Computed values

According to r2SCAN and r2SCAN+rVV10, C5H11KO8S (space group P2_1) (remark: signs depend on the cell's orientation) has a linear electrooptic coefficient r32 (electronic only) of -0.02 pm/V, a linear electrooptic coefficient r12 (electronic only) of 0.23 pm/V, a linear electrooptic coefficient r63 (electronic only) of -0.05 pm/V, a linear electrooptic coefficient r41 (electronic only) of -0.05 pm/V, a linear electrooptic coefficient r22 (electronic only) of -0.10 pm/V and a linear electrooptic coefficient r61 (electronic only) of 0.24 pm/V.